Calculated properties

According to HSE, a sulfur-for-nitrogen substitution neighboring a nitrogen vacancy defect in gallium mononitride (charge +1, spin 1/2, about C1 symmetry, nucleus: Ga with 3 N at 1.95 to 1.96 Å and 1 Ga at 2.62 Å, 3.27 Å from the atom with the most spin) (remark: the isotropic part lacks core polarization) has a smallest-magnitude principal value of the ⁶⁹Ga hyperfine tensor of 369 MHz, an intermediate-magnitude principal value of the ⁶⁹Ga hyperfine tensor of 369 MHz and a ⁶⁹Ga A-tensor eigenvalue of largest magnitude of 452 MHz.